{"formula": "Hf4Ta2C3As3", "sg": "C2/c, #15", "xc": "r2SCAN", "free-carrier plasma frequency [eV]": 3.41, "r.m.s. Fermi speed [×10⁵ m/s]": 5.34, "electrical resistivity times electron MFP [×10⁻¹⁶ Ω m²]": 23.0, "minimum plasma frequency [eV]": 2.48, "largest principal plasma frequency [eV]": 3.80, "ρ0λ along the best axis [×10⁻¹⁶ Ω m²]": 18.4}
{"formula": "BaYPd2", "sg": "P4/mmm, #123", "xc": "r2SCAN", "C11 [GPa]": 95.2, "C12 [GPa]": 39.9, "C13 [GPa]": 33.7, "C33 [GPa]": 106, "C44 [GPa]": 15.2, "C66 [GPa]": 21.5}